An O atom (neighbours Ga at 1.80 Å (which has 4 O), Zn at 1.92 Å (4 O), In at 2.09 Å (6 O)) in amorphous InGaZnO$_4$ generated with a cooling rate of 3 K/ps (sample 2, generated by quenching, no defect introduced, smeared by 1 eV, energy axis anchored to the peak position measured for ZnO) was studied in r2SCAN with half a core hole (remark: such values missed their lab check; a learned potential made the glass), where its X-ray absorption onset E$_{onset}$ at the O K edge (0.25 Mb criterion) equals 532.20 eV, its O K-edge XAS centroid (528–548 eV) equals 539.06 eV, its location of the 1st of 3 maxima in the O K-edge absorption cross-section equals 534.1 eV, its absorption peak position E$_{peak}$ at the O K edge (peak 2 of 3) equals 537.7 eV and its oxygen K-edge NEXAFS peak position (3rd peak out of 3) equals 544.5 eV. A full inhibitor layer of aniline (bound by aniline + OH* → C6H6N* + H2O) on disordered RuO2 layer on Ru(0001), with 3.8 OH per nm² (a model of ruthenium's native oxide) (1.57 nm² cell, 3.8 molecules per nm²) was studied in optB88-vdW//r2SCAN+rVV10 (remark: r2SCAN+rVV10 missed its lab check on layers' densities and losses; its electronic state is in doubt; one patch of a glass that a learned potential made; sensitive to the site), where its mean ΔE$_{rxn}$ per molecule equals -0.73 eV. the reaction Al(C2H5)3F* + RuF4* → Al(C2H5)2F* + Ru(C2H5)F4* on Al-terminated RuAl(100) was studied in rev-vdW-DF2 (remark: this method puts whole depositions too far uphill), where its ΔE$_{rxn}$ (species adsorbed separately) equals -0.23 eV. Within PBEsol, La- and Nb-codoped o-ZrO$_2$ (Pca2₁), La at 3.12% and Nb at 3.12% of the cation sublattice (no applied stress, one SQS realization with cell contents Zr$_{30}$LaNbO$_{64}$) (remark: not checked against measurements) is found to have a tr(ε$_∞$)/3 of 5.56. Within r2SCAN, cubic rock salt Al$_{0.67}$Sc$_{0.33}$N:O (O on 12.5% of anion sites) with compensating cation vacancies on 4.17% of cation sites (no applied stress, one SQS realization with cell contents Al$_{30}$Sc$_{16}$N$_{42}$O$_6$) (remark: not checked against measurements) is found to have an a-axis lattice constant of 4.217 Å. Within LAK on r2SCAN geometries, an O atom (neighbours Zn at 2.01 Å (which has 4 O), Zn at 2.03 Å (4 O), Zn at 2.06 Å (5 O), In at 2.24 Å (4 O), Zn at 2.29 Å (5 O); 3.38 Å from the defect) at an O vacancy (charge +1; the missing O was bonded to 2 In and 2 Zn; nearest metals In at 1.8 Å, Zn at 2.3 Å, In at 2.6 Å, Zn at 3.2 Å and Zn at 3.3 Å) in a-InZnO (In:Zn = 1:3) (remark: a learned potential made the glass; it may ionize in a larger cell; this form is never the stable one in HSE06) is found to have a s-orbital spin population in the atom's PAW sphere of 0.004 electrons and a p contribution to the atom's net spin in its projector augmented-wave (PAW) sphere of 0.038 electrons. Within LAK on r2SCAN geometries, an O atom (neighbours Ga at 1.78 Å (which has 4 O), Ga at 1.78 Å (3 O); 3.3 Å from the defect) at an O vacancy (charge +1; the missing O was bonded to 4 Ga; nearest metals Ga at 1.7 Å, Ga at 2.1 Å, Ga at 2.2 Å, Ga at 2.3 Å and Ga at 3.3 Å) in amorphous-phase Ga$_2$O$_3$ (remark: a learned potential made the glass; this form is never the stable one in HSE06) is found to have a s-orbital spin population in the atom's PAW sphere of 0.003 electrons and a p contribution to the atom's net spin in its projector augmented-wave (PAW) sphere of 0.055 electrons. Within LAK on r2SCAN geometries, an O atom (bonded to 3 In and 1 Zn at 2.07 to 2.22 Å) in amorphous phase of In-Ga-Zn-O with 5:1:6 cation stoichiometry (defect-free, melt-quenched sample 3) (remark: such values missed their lab check; a learned potential made the glass) is found to have a ¹⁷O quadrupolar coupling constant C_Q of 2.87 MHz. Gallium-site tungsten (WGa) in wurtzite GaN (#186) (charge +3, atom: W with 4 N at 1.88 Å, part of the defect) was studied in HSE06 ΔSCF on r2SCAN geometries (remark: such values missed their lab check, which had only other elements; the reference defect: metastable, as the same atoms form a lower defect), where its W 4f core-level shift with respect to the tungsten interstitial in the 0 charge state equals 5.95 eV. [Zn(C$_2$H$_8$N$_2$)(H$_2$O)$_4$]²⁺(aq) (octahedral, singlet, ligand bound by 2 amine N; ligand, in any protonation state: ethylenediamine) was studied in B3LYP-D4/C-PCM with 12 explicit outer waters, where its average distance from zinc to the coordinated amino nitrogen equals 2.143 Å, its average Zn–O$_w$ bond distance equals 2.180 Å, its count of donated hydrogen bonds to outer-sphere water equals 9 and its no. of H-bonds accepted from outer H₂O equals 3. Ca/Zr co-substituted wurtzite AlN with cation-site fractions of 16.7% Ca and 16.7% Zr ((0001) film, -2% biaxial strain, one Al$_{32}$Ca$_8$Zr$_8$N$_{48}$ SQS, single-domain) was studied in LDA (remark: not checked against measurements), where its elastic stiffness C$_{11}$ equals 272 GPa, its elastic stiffness C$_{12}$ equals 143 GPa, its elastic stiffness C$_{13}$ equals 130 GPa, its elastic stiffness C$_{33}$ equals 251 GPa and its elastic stiffness C$_{44}$ equals 64 GPa. Within r2SCAN+rVV10, a single adatom of Ru at a step of type A (square microfacet) on Ru(0001), its edge row having Sb in every third site (remark: this method missed its lab check on metal adatoms; the adatom is metastable, as it's lower once it enters or rearranges the surface; functionals disagree on its spin; the slab's magnetism may be an artefact; the added element's arrangement is assumed) is found to have a step-foot adsorption energy, E$_{ads}$ = E(slab+atom) − E(slab) − E(atom) of -6.296 eV. D022 Al$_3$Ti was studied in rev-vdW-DF2 (remark: not checked against measurements), where its harmonic formation free energy at 200 °C equals -0.372 eV/atom, its harmonic formation free energy at 300 °C equals -0.365 eV/atom and its harmonic formation free energy at 400 °C equals -0.359 eV/atom. An O atom (bonded to 1 Al at 1.85 Å and 2 Hf at 2.03 to 2.73 Å; 2.0 Å into the amorphous HfO2 from the electrode's outer plane) in a stack of Ti$_3$AlC(001)/a-HfO$_2$/Ti$_3$AlC(001) MIM structure was studied in r2SCAN ΔSCF (remark: atoms' shifts narrowly missed their lab check; one small model of the interface; the stack's own moments are left out; the oxide's binding energies are probably too high), where its O 1s core-level binding energy referenced to E$_F$ and calibrated against one experimental peak equals 530.21 eV. adsorbed CH$_2$NCH on β-phase Mo$_2$N(001) with a mixed Mo–N termination was studied in rev-vdW-DF2 (remark: the program warned about an electronic state), where its sum of net atomic Bader charges over the adsorbate equals -1.09 e, its adsorbate-induced work function change, one adsorbate per 1.08 nm² equals -0.07 eV and its highest adsorbate normal-mode frequency (harmonic approximation) equals 3088 cm^-1. Within B2GP-PLYP-D3(BJ)//ωB97X-D3(BJ), the dipolar dissociation (DD) channel e⁻ + RuOBr$_3$ → Br⁻ + [RuOBr$_2$]⁺ + e⁻ (gas phase) (remark: not checked against measurements; spin-contaminated) is found to have an E$_{th}$ (thermochemical, 0 K) of 8.18 eV. An inhibitor layer of isopropanol (bound by iPrOH → C3H7O* + ½ H2) on bare TiN(100) (1.78 nm² cell) was studied in rev-vdW-DF2//r2SCAN+rVV10 (remark: r2SCAN+rVV10 missed its lab check on layers' densities and losses; its electronic state is in doubt), where its saturation coverage, until sites run out or further molecules gain over 1.0 eV less than the first equals 5.0 molecules per nm². Interstitial Ta in β-Si3N4 (P63/m) (charge +2, spin 3/2, about S6 symmetry, nucleus: Si with 4 N at 1.72 to 1.74 Å, 4.55 Å from the atom with the most spin, mean of 6 alike) was studied in HSE06 (remark: the isotropic part lacks core polarization), where its isotropic ²⁹Si hyperfine parameter A$_{iso}$ equals -0.40 MHz and its A$_{dip}$(²⁹Si) (A∥ = A$_{iso}$ + 2A_dip) equals 0.12 MHz. Within ωB97M-V/C-PCM//B3LYP-D4, the aqueous cleavage of the Si-Si bond of SiH(OH)2-SiH3 (a cluster model of silicon) by water (3 further explicit waters, in pure water, direct path with no adduct) (remark: this method missed its lab check; in ωB97M-V/SMD it lies below a neighboring minimum, so is no barrier from that side) is found to have a free energy of the second transition state (2 hydrogen transfers) with respect to the isolated reactants at 25 °C of 71.0 kJ mol⁻¹. Within PBE0-D3(BJ), the gas-phase reaction Al(OAc)3 → Al(OAc)2 + OAc (remark: not checked against measurements) is found to have a BDE at 298 K of 553.9 kJ mol⁻¹ and an entropy of reaction, ΔS$_{rxn}$ (T = 298 K, P = 1 bar) of 204 J/(mol K). wurtzite GaN with 41.7% Sc on the cation sublattice ((0001) film, -2% biaxial strain, one Ga$_{28}$Sc$_{20}$N$_{48}$ SQS, single-domain) was studied in r2SCAN (remark: not checked against measurements), where its e33 piezoelectric coefficient equals 1.14 C m⁻², its e31 piezoelectric coefficient equals -0.60 C m⁻², its e15 piezoelectric coefficient equals -0.35 C m⁻² and its e31,f piezoelectric coefficient of a substrate-clamped film equals -1.17 C m⁻². Within LDA, a bilayer of MoSSe (S-Mo-Se from the bottom) on MoSSe (Se-Mo-S from the bottom) sliding from AbA BcB to AbA CaC stacking (stacking listed bottom to top, anions in uppercase) (remark: not checked against measurements) is found to have a shear domain wall energy (Frenkel-Kontorova model) of 1.109 eV/nm, a tensile domain-wall energy per unit length in the FK model of 1.772 eV/nm and a Frenkel–Kontorova soliton width for a tensile wall of 5.41 nm. Within r2SCAN molecular dynamics, one impact of a neutral 15 eV He atom on clean W(100) surface (incident along the normal, on a line that passes 1.63 Å from W at the top and 1.06 Å from W 1.5 Å below the top, slab at 0 K) (remark: one trajectory, not a mean) is found to have a maximum helium penetration past the outermost surface atom (negative if short of it) of 2.31 Å, a minimum projectile–W separation during the impact of 1.18 Å and a largest kinetic energy acquired by a recoiling W atom of the target of 1.37 eV. The hydrogen interstitial next to the fluorine interstitial (H$_\text{i}$–F$_\text{i}$) in baddeleyite (ZrO$_2$) (charge -1, spin 1/2, about C1 symmetry, nucleus: Zr with 7 O at 2.08 to 2.27 Å, 3.24 Å from the atom with the most spin) was studied in DD-PBE0 on HSE06 geometries (remark: hardly checked against measurements for such a metal; this charge is never the stable one; much of the isotropic part may be the PAW potential's error; the isotropic part is numerically unsure by about 3 MHz; the orbital term is left out, and may be large; the isotropic part lacks core polarization), where its ⁹¹Zr isotropic hyperfine coupling constant equals 25.6 MHz. Within r2SCAN+rVV10, RuO4 adsorbed on a full inhibitor layer of benzotriazole (bound by benzotriazole + OH* → C6H4N3* + H2O; 2.1 per nm²), less one molecule per cell, on a-SiO$_2$ (4.1 OH/nm²) (1.45 nm² supercell) (remark: not checked against measurements; one patch of a glass that a learned potential made; the reference layer relaxed to a lower form; the slab has a lower form) is found to have a molecular ΔE$_{ads}$ (negative for binding) of -0.49 eV. Within HSE06 on r2SCAN geometries, an In atom (neighbours O at 2.14, 2.21, 2.24, 2.26 and 2.26 Å; nearest metal Zn at 2.95 Å; 4.81 Å from the defect) at an O vacancy holding one H (charge 0; as H on metal; the missing O was bonded to 3 In and 1 Ga; nearest metals Ga at 1.8 Å, In at 2.4 Å, In at 2.5 Å, In at 2.6 Å and Ga at 3.4 Å) in amorphous phase of In-Ga-Zn-O with 2:1:2 cation stoichiometry (remark: a learned potential made the glass; it may ionize in a larger cell; this form is never the stable one in HSE06) is found to have a s-orbital spin population in the atom's PAW sphere of 0.001 electrons, a p contribution to the atom's net spin in its projector augmented-wave (PAW) sphere of 0.000 electrons and a d-orbital spin population in the atom's PAW sphere of 0.000 electrons. The 90° Shockley partial in Ge (Fd-3m) (Burgers vector 1/6⟨112⟩, line along ⟨110⟩, glide plane (111), core structure: glide set, with the double-period reconstruction, dipole array with cores 20 Å apart) was studied in r2SCAN (remark: the same calculation in HSE06 missed its lab check), where its energy of the highest occupied state above the bulk valence band maximum, for a bulk band gap of 0.34 eV equals 0.02 eV and its lowest unoccupied level relative to the bulk VBM (bulk band gap 0.34 eV) equals 0.24 eV. Ir on Hf's site in monoclinic HfO2 (P21/c) (in its lowest form at each charge) was studied in HSE06 (remark: the supercell may bias an open shell's anisotropy; not checked against measurements), where its formation energy change ΔE$_{form}$ of the defect in charge state 0 for a -1.5% hydrostatic change in cell volume equals -27 meV, its formation energy change ΔE$_{form}$ of the defect in charge state 0 for a +1.5% hydrostatic change in cell volume equals 33 meV, its formation energy at -2% (001) biaxial strain relative to the unstrained crystal, q = 0 equals -224 meV, its formation energy at +2% (001) biaxial strain relative to the unstrained crystal, q = 0 equals 156 meV, its change in defect formation energy at -1% strain under uniaxial stress along [100], charge state 0 equals 2 meV and its change in defect formation energy at +1% strain under uniaxial stress along [100], charge state 0 equals 1 meV. the reaction Mo(C6H6)2* → Mo(cyclo[CCHCHCHCHCH])(C6H6)* + H* on Mo(110) precovered with 11.4 O per nm² (surface cell area 1.75 nm²) was studied in harmonic transition-state theory on optB88-vdW//rev-vdW-DF2 (remark: the same calculation in rev-vdW-DF2 missed its lab check on clean surfaces' barriers; the layer rearranges into a higher form than its reference, and a lower one may exist; the layer has a lower arrangement that the search missed; the barrier may be too high, as the path starts above the reactants' lowest state), where its log10(k$_{rev}$/s⁻¹) at 300 °C, per site at unit coverages equals -7.7. Al(acac)Cl2 adsorbed on Al-terminated θ-CuAl2(001) (acac: acetylacetonate) was studied in rev-vdW-DF2 (remark: this method missed its lab check; an adsorbate has partly split), where its adsorption energy ΔE$_{ads}$ (exothermic negative) equals -2.04 eV and its ΔE$_{form}$, energy zero set by solid Al and CH$_4$, H$_2$O, HCl and H$_2$ gases equals -0.94 eV. Within ωB97M-V//ωB97X-D3(BJ), dissociative electron attachment to gas-phase Ru(O$_2$CH)$_3$ forming O$_2$CH⁻ and Ru(O$_2$CH)$_2$ (remark: not checked against measurements) is found to have an E$_{th}$ (thermochemical, 0 K) of -0.18 eV. BaIr$_2$P$_2$ (#139) (crystal structure from r2SCAN) was studied in r2SCAN + spin-orbit coupling, where its Fermi velocity averaged over the Fermi surface equals 5.31 ×10⁵ m/s.